First-principles data

| crystal | symmetry | system | method | result |
|---|---|---|---|---|
| WMoRu$_{3}$Ir$_{3}$ | Amm2 | - | GGA-PBEsol | lowest optical phonon frequency at Γ (imaginary shown as negative) 116.8 cm-1; electron-phonon coupling constant λ 0.260; average distance an electron travels between collisions at 300 K 12.20 nm |
| VFeF6 | R-3 | - | PET-OMat-S (machine-learned potential) | lowest optical phonon frequency at Γ (imaginary shown as negative) 92.67 cm-1 |
| ordered Ga$_{0.25}$Al$_{0.75}$N | C2/m | -1% biaxial strain parallel to (001) | GGA-PBEsol | lowest optical phonon frequency at Γ (imaginary shown as negative) 204.2 cm-1; κ$_{l}$,avg (300 K) 27.42 W/m·K; average lattice thermal conductivity of the isotopically pure crystal at 300 K 27.62 W/m·K |
| Cs$_{2}$ScO$_{6}$Cl | Fm$\bar{3}$m | - | DFT-LDA | lowest optical phonon frequency at Γ (imaginary shown as negative) -484.2 cm-1 |